DFT results

Within PBEsol on HSE06 geometries, P substituting for Al in α-aluminum(III) oxide (R-3c) (q = +1, S = 1/2, approximately C3 symmetry) (remark: this charge is never the stable one) is found to have a total spin population on the Al atoms of 0.03 electrons, a total spin population on the O atoms of 0.53 electrons and a total spin population on the P atoms of 0.44 electrons.

Within hybrid DFT (HSE06), As substituting for N in AlN (aluminium nitride) (+1 charge state, S = 1/2, near-C3v symmetry) is found to have a total spin population on the Al atoms of 0.15 electrons, a total spin population on the As atoms of 0.50 electrons and a total spin population on the N atoms of 0.36 electrons.